Calculated properties

Ta6Hf2SiGe3 [C2] | r²SCAN+rVV10 (remark: doubtful: it includes the strain energy of another functional's geometry) | E_f: -0.48 eV/atom
Pb2GeSiP4 [I-4] | GGA-PBEsol | E_f: 0.04 eV/atom